First-principles data

Formula; System; Method; Remark; Result
zinc-doped GaSb (F-43m) with a dopant concentration of 5.5×10²⁰ atoms/cm³ (3.12% of the gallium replaced); periodically repeated neutral impurity, at the pure host's r2SCAN+rVV10 lattice constants, SOC not included; LAK on r2SCAN geometries; not checked against measurements; "host-core-aligned shift of the valence band maximum (VBM) with doping 0.073 eV; unfolded spectral weight of the valence band maximum 99 %; atom-projected weight of Zn at the valence band edge EV 1.2 %; host-core-aligned shift of the conduction band minimum (CBM) with doping 0.063 eV; Bloch spectral weight of the CB edge 97 %; atom-projected weight of Zn at the conduction band edge EC 0.4 %"
Zn2SnO4 (P4122) doped with Ce on 3.12% of the Zn sites (7.7×10²⁰ cm⁻³); dopants: neutral and periodic, site neighbors: 4 O, lattice: undoped r2SCAN, SOC: off; r2SCAN; "not checked against measurements; the relaxation didn't fully converge"; "host-core-aligned shift of the valence band maximum (VBM) with doping -0.036 eV; unfolded spectral weight of the valence band maximum 97 %; atom-projected weight of Ce at the valence band edge EV 0.1 %; exchange splitting of the valence band maximum (minority minus majority spin) 0.000 eV; host-core-aligned shift of the conduction band minimum (CBM) with doping 0.036 eV; Bloch spectral weight of the CB edge 95 %"
scandium-doped InAs (F-43m) with a dopant concentration of 2.8×10²⁰ atoms/cm³ (1.56% of the indium replaced); periodically repeated neutral impurity, at the pure host's r2SCAN+rVV10 lattice constants, SOC not included; LAK on r2SCAN geometries; not checked against measurements; "host-core-aligned shift of the valence band maximum (VBM) with doping -0.031 eV; unfolded spectral weight of the valence band maximum 97 %; atom-projected weight of Sc at the valence band edge EV 1.2 %; host-core-aligned shift of the conduction band minimum (CBM) with doping 0.043 eV; Bloch spectral weight of the CB edge 98 %; atom-projected weight of Sc at the conduction band edge EC 0.2 %"
HfS2 in space group P-3m1 doped to 3.1×10²⁰ cm⁻³ with Nb on the Hf sublattice (2.08% of sites); bulk layered crystal, periodic array of neutral dopants, at the undoped r2SCAN+rVV10 lattice, site symmetry 2/m, no spin-orbit coupling; LAK on r2SCAN+rVV10 geometries; "not checked against measurements; another form is close in energy, and other methods may prefer it"; "host-core-aligned shift of the valence band maximum (VBM) with doping -0.002 eV; unfolded spectral weight of the valence band maximum 100 %; atom-projected weight of Nb at the valence band edge EV 0.0 %; exchange splitting of the valence band maximum (minority minus majority spin) 0.001 eV; host-core-aligned shift of the conduction band minimum (CBM) with doping -0.016 eV; Bloch spectral weight of the CB edge 67 %"